Calculated properties

H-covered GaP(001)-2×2, neutral Te atom on P's site, one H on each dimer, 1.18 nm² cell by RPBE//r²SCAN+rVV10 (remark: r2SCAN+rVV10 missed its lab check; includes a rearrangement of the surface) => segregation energy from the ninth atomic layer to the top atomic layer (a covered site) (negative if favourable) -0.87 eV
GaP(001)-(2×2), H-covered, neutral Bi atom on P's site, every dimer bearing a single H, lateral cell area of 1.18 nm² by RPBE//r²SCAN+rVV10 (remark: r2SCAN+rVV10 missed its lab check; includes a rearrangement of the surface) => segregation energy from the ninth atomic layer to the top atomic layer (a covered site) (negative if favourable) -0.51 eV